Pd<sub>2</sub>Zr (Immm, #71), (013) surface | r²SCAN+rVV10 | electron work function: 4.16 eV
Ti<sub>5</sub>CN<sub>4</sub> (C2/m, #12), (101) surface | DFT-r2SCAN | electron work function: 2.97 eV